## coincidence interface of Ru(0001) with two sheets of graphene, coincidence lattice of 13:16 surface meshes, azimuthal rotation 13.9°, graphene strained by -1% and -1%
RPBE+D4 results
remark: not checked against measurements; an idealized interface; a lower structure may exist; its dispersion energy is unsure
energy per unit area to cleave the Ru just behind its interfacial layer: 6.88 J/m2